DFT results

## orthorhombic Be1 Cu2 S4 Si1 (space group #39)
HSE06 results
formation energy: -0.7 eV atom⁻¹

## monoclinic Ag2 In5 (space group #12)
HSE06 results
remark: doubtful: it includes the strain energy of another functional's geometry
formation energy: 0.0 eV atom⁻¹

## monoclinic Au2 Ba4 P1 Sb1 (space group #10)
PBEsol results
Sb-site bond length averaged over the 6 nearest neighbours: 3.364 angstrom

## PtCoO2 delafossite
r2SCAN+SOC results
density of electronic states g(E) within roughly 0.2 eV on either side of the Fermi level: 0.113 states/eV per atom

## NpS (space group Fm-3m)
OFR2 results
net magnetic moment μ: 1.9 μB per atom

## tetragonal Ag1 Fe2 Sb1 Te4 (space group #121)
LDA results
remark: not the ground state
density of electronic states g(E) within roughly 0.2 eV on either side of the Fermi level: 1.345 states/eV per atom
spin polarisation near the Fermi level: -67.98 %
max. atomic spin moment ms: 3.102 μB

## orthorhombic B4 Co1 Ni7 (space group #38), under uniaxial strain of -1% in the [001] direction
r²SCAN results
density of electronic states g(E) within roughly 0.4 eV on either side of the Fermi level: 0.617 states/eV per atom
spin polarisation near the Fermi level: -12.02 %
max. atomic spin moment ms: 1.241 μB

## tetragonal Fe7 Ga1 (space group #139), same cell size and shape as Fe7Sn
r²SCAN results
density of electronic states g(E) within roughly 0.2 eV on either side of the Fermi level: 0.635 states/eV per atom
spin polarisation near the Fermi level: -48.26 %
max. atomic spin moment ms: 2.771 μB

## cubic Ba2 Mg1 O6 Se1 (space group #225), under biaxial strain of +1.2% in the (001) plane
PBEsol results
cell volume per atom: 13 Å^3/atom

## orthorhombic Ir1 Sb1 Te1 (space group #31)
PBEsol results
cell volume per atom: 23 Å^3/atom

## Cd5MgSe4Te2 (space group P3m1)
PBEsol results
crystal density: 5.370 g/cc
mean nearest-neighbour distance: 2.661 angstrom
lattice parameter along the a axis: 4.391 angstrom
lattice parameter c: 21.43 angstrom
Mg-site bond length averaged over the 4 nearest neighbours: 2.613 angstrom

## Sr2SiO4 (space group I4/mmm)
MACE-MPA-0 (machine-learned potential) results
remark: without LO-TO splitting
top zone-centre optical mode: 579 cm^-1

## triclinic Cu1 P1 S3 (space group #2)
PET-MAD-S 1.6 (machine-learned potential) results
B0: 23 GPa

## monoclinic Cs2 H2 Te1 (space group #15), +2% biaxial strain parallel to (010), zero out-of-plane strain
HSE06 results
electron effective mass m*: 0.63 m_e

## vacancy-ordered double perovskite Cs2HfBr6 (space group #225), same cell size and shape as Cs2PoBr6
r²SCAN results
remark: without LO-TO splitting
top zone-centre optical mode: 197 cm^-1

## Sr3NbN3 (space group Cmcm)
r²SCAN results
cell volume per atom: 20 Å^3/atom